We ran RPBE at r2SCAN's lattice on C on Si's site next to Mg on Si's site in 4H-SiC [P63mc] (4H polytype, charge 0, C1 but nearly Cs symmetry) (remark: the ground state's spin is unsure) and found that its shortest C–C bond length at the defect is 1.431 Å.